Simulation summary

Ba₃MgAg₂ [#123], neutral silver antisite on the magnesium site (AgMg), 24-atom host supercell
functional: WC
electronic density of states near the Fermi level (within about 0.4 eV): 0.862 states/eV per atom

TaMo₃Se₄Te₄ [#1], neutral tellurium self-interstitial (Teᵢ), 24-atom host supercell
functional: rVV10
remark: doubtful: the cells may differ in a second way, such as a distortion that only some of them made, so their differences needn't come from the stated change
electronic density of states near the Fermi level (within about 0.4 eV): 0.272 states/eV per atom

In₂VO₅ [#63]
functional: PBEsol
electronic density of states near the Fermi level (within about 0.4 eV): 0.349 states/eV per atom
spin polarisation near the Fermi level: 96.54 %
largest local magnetic moment (spin contribution): 0.785 μB

MnCu₆Ga [#38]
functional: PBEsol
electronic density of states near the Fermi level (within about 0.4 eV): 0.412 states/eV per atom
largest local magnetic moment (spin contribution): 3.607 μB

Ta₃Mo₂ [#139], vanadium substituting for molybdenum, substitution level 1/10
functional: PBEsol
electronic density of states near the Fermi level (within about 0.4 eV): 0.937 states/eV per atom

BaNbP2O8 [C2/m], neutral O vacancy (site 1 of 3), 36-atom cell
functional: rMS-RPBEl
electronic density of states near the Fermi level (within about 0.4 eV): 0.302 states/eV per atom

Hf5Al11 [P4mm]
functional: r²SCAN+D3(BJ)
electronic density of states near the Fermi level (within about 0.4 eV): 0.346 states/eV per atom

Ti₃TaC [#12]
functional: optB88-vdW
electronic density of states near the Fermi level (within about 0.4 eV): 0.993 states/eV per atom

Ca₃Ag₂Al₉ [#12], tin substituting for aluminum (SnAl) (8-fold site), substitution level 1/18
functional: r²SCAN+SOC
electronic density of states near the Fermi level (within about 0.4 eV): 0.278 states/eV per atom

monteponite (CdO), sulfur substituting for oxygen (SO), substitution level 1/16
functional: BLYP
electronic density of states near the Fermi level (within about 0.4 eV): 0.207 states/eV per atom

Hf4Se5Te3 [P3m1]
functional: rev-vdW-DF2
remark: doubtful: the average over energy may be far from the value at the Fermi level itself, and can even change the other way
electronic density of states near the Fermi level (within about 0.4 eV): 0.247 states/eV per atom

Mg₃RhAg [#15]
functional: rev-vdW-DF2
electronic density of states near the Fermi level (within about 0.4 eV): 0.405 states/eV per atom